Calculated properties

Ti4TaAl5 [P2/m] was studied in OFR2, where its electronic density of states near the Fermi level (within about 0.4 eV) equals 0.759 states/eV per atom.

A neutral In vacancy in UPdIn [P31m] (27-atom cell) was studied in rVV10, where its electronic density of states near the Fermi level (within about 0.4 eV) equals 1.838 states/eV per atom, its spin polarisation of the electronic states near the Fermi level equals 61.50 %, its M_tot per cell equals 21.84 μ_B and its maximum local spin moment equals 2.161 μ_B.

Ni incorporated on the Sn sublattice in CoSn2 [I4/mcm, no. 140] (doped with 6.25% nickel) was studied in TM, where its electronic density of states near the Fermi level (within about 0.4 eV) equals 0.685 states/eV per atom.

Within vdW-DF, a neutral vacancy on the La sublattice (site 1 of 3) in La3InO3 [C2/m, no. 12] (28 atoms per supercell) (remark: doubtful) is found to have an electronic density of states near the Fermi level (within about 0.4 eV) of 0.398 states/eV per atom.

Within hybrid DFT (HSE06), a neutral vacancy on the Se sublattice (next to 3 Zr) in LiZrMn2Se6 [P-3m1, no. 164] (30 atoms per supercell) is found to have an electronic density of states near the Fermi level (within about 0.4 eV) of 0.325 states/eV per atom, a spin polarisation of the electronic states near the Fermi level of 81.94 % and a maximum local spin moment of 4.077 μ_B.

A neutral Si-on-Au antisite (8-fold site) in CaAu6Si2 [P4/mmm] (36-atom cell) was studied in r2SCAN+SOC, where its electronic density of states near the Fermi level (within about 0.4 eV) equals 0.296 states/eV per atom.

Within DFT (PBEsol), Sn incorporated on the Tl sublattice in Hf2TlC MAX phase (site fraction 1/8) is found to have an electronic density of states near the Fermi level (within about 0.4 eV) of 0.249 states/eV per atom.

Neutral Ir on the Zn site (next to 10 Zn) in LaIrZn11 [P-1, no. 2] (26 atoms per supercell) was studied in DFT (PBEsol), where its electronic density of states near the Fermi level (within about 0.4 eV) equals 0.403 states/eV per atom.

Within DFT (PBEsol), a neutral vacancy on the La sublattice in SrLaPt2P2 [P63/mmc, no. 194] (36 atoms per supercell) is found to have an electronic density of states near the Fermi level (within about 0.4 eV) of 0.456 states/eV per atom.

Within DFT (r2SCAN), LaGe3 [R-3m] is found to have an electronic density of states near the Fermi level (within about 0.4 eV) of 0.455 states/eV per atom.

Within DFT (PBEsol), In incorporated on the Sn sublattice in Ni6SnSe2 [Cm, no. 8] (site fraction 1/4) is found to have an electronic density of states near the Fermi level (within about 0.4 eV) of 0.722 states/eV per atom.

Within HISS, L12 FePd3 [Pm-3m, no. 221] is found to have an electronic density of states near the Fermi level (within about 0.4 eV) of 0.366 states/eV per atom, a spin polarisation of the electronic states near the Fermi level of -31.30 % and a maximum local spin moment of 3.912 μ_B. Measurements on it find an ordered moment of 2.7 μB (Cu3Au type, for Fe).

Neutral interstitial O in Pt5Ag7 [Pm, no. 6] (36 atoms per supercell) was studied in hybrid DFT (HSE06), where its electronic density of states near the Fermi level (within about 0.4 eV) equals 0.331 states/eV per atom.

TaNbC2 [R3m] was studied in LAK, where its electronic density of states near the Fermi level (within about 0.4 eV) equals 0.326 states/eV per atom.

PtPd4Se8 [R-3m, no. 166] was studied in DFT (PBEsol), where its electronic density of states near the Fermi level (within about 0.4 eV) equals 0.428 states/eV per atom.

Within DFT (r2SCAN), Si substituting for N in K2N2F [P-1] (1 in 14) is found to have an electronic density of states near the Fermi level (within about 0.4 eV) of 0.370 states/eV per atom.

Ca incorporated on the Cr sublattice in C11b Cr2Al [I4/mmm, no. 139] (site fraction 1/18) was studied in TASK, where its electronic density of states near the Fermi level (within about 0.4 eV) equals 0.700 states/eV per atom.

Hf4Co2SnSb [P-1, no. 2] was studied in r2SCAN+rVV10, where its electronic density of states near the Fermi level (within about 0.4 eV) equals 0.650 states/eV per atom and its mixing energy relative to Hf2CoSn and Hf2CoSb in the P21/m structure equals 1.418 meV/atom.

Within DFT (r2SCAN), FePtCu [Imm2, no. 44] is found to have an electronic density of states near the Fermi level (within about 0.4 eV) of 0.492 states/eV per atom, a spin polarisation of the electronic states near the Fermi level of -44.14 % and a maximum local spin moment of 3.274 μ_B.

Within DFT (r2SCAN), neutral Ir on the Ca site in Sr2Ca6IrPd [Fm-3m, no. 225] (40 atoms per supercell) is found to have an electronic density of states near the Fermi level (within about 0.4 eV) of 0.689 states/eV per atom.

Mo incorporated on the W sublattice in Co2WSi2 [I4/mmm, no. 139] (site fraction 1/5) was studied in r2SCAN+rVV10+SOC, where its electronic density of states near the Fermi level (within about 0.4 eV) equals 0.653 states/eV per atom.

Within DFT (PBEsol), Pd5Te [C2/m, no. 12] is found to have an electronic density of states near the Fermi level (within about 0.4 eV) of 0.632 states/eV per atom.

Within DFT (r2SCAN), La3Co2Ni4 [C2/m, no. 12] is found to have an electronic density of states near the Fermi level (within about 0.4 eV) of 0.829 states/eV per atom.

Ag2CdAlTe4 [C2] was studied in DFT (r2SCAN), where its electronic density of states near the Fermi level (within about 0.4 eV) equals 0.520 states/eV per atom.

Within LDA+SOC, I incorporated on the S sublattice (site 2 of 3) in a sheet of MoVS3Se (doped with 16.7% iodine) is found to have an electronic density of states near the Fermi level (within about 0.4 eV) of 0.400 states/eV per atom.

Within DFT (r2SCAN), a neutral Sn vacancy in WMoSn [I4/mmm] (30-atom cell) is found to have an electronic density of states near the Fermi level (within about 0.4 eV) of 0.471 states/eV per atom.

Within DFT (PBEsol), Co35Sb [P-6m2, no. 187] is found to have an electronic density of states near the Fermi level (within about 0.4 eV) of 0.981 states/eV per atom, a spin polarisation of the electronic states near the Fermi level of -45.00 % and a maximum local spin moment of 1.673 μ_B.

Within hybrid DFT (HSE06), Be substituting for Ni in B2 NiAl [Pm-3m] (1 in 16) is found to have an electronic density of states near the Fermi level (within about 0.4 eV) of 0.283 states/eV per atom.

Within optPBE-vdW, TbRuGa3 [Pm-3m] is found to have an electronic density of states near the Fermi level (within about 0.4 eV) of 1.041 states/eV per atom, a spin polarisation of the electronic states near the Fermi level of -61.81 % and a maximum local spin moment of 5.724 μ_B.

Neutral Zn on the Ga site in Mg10Zn3Ga3 [P-62m, no. 189] (32 atoms per supercell) was studied in TASK, where its electronic density of states near the Fermi level (within about 0.4 eV) equals 0.321 states/eV per atom.

CaCo3Ga2 [P6/mmm, no. 191] was studied in DFT (r2SCAN), where its electronic density of states near the Fermi level (within about 0.4 eV) equals 0.645 states/eV per atom, its spin polarisation of the electronic states near the Fermi level equals -44.82 % and its maximum local spin moment equals 1.694 μ_B.

Within DFT (PBEsol), In incorporated on the Ge sublattice (5-fold site) in ThIr2Ge2 [Cmme, no. 67] (site fraction 1/12) is found to have an electronic density of states near the Fermi level (within about 0.4 eV) of 0.526 states/eV per atom.